[DFT-r2SCAN] diamond-cubic Ge (Fd-3m), Mo on Ge's site (remark: this charge state isn't settled): nearest-neighbor Mo-Ge distance (charge state -1) = 2.44 Å, off-center distance of the Mo dopant, charge state -1 = 0.10 Å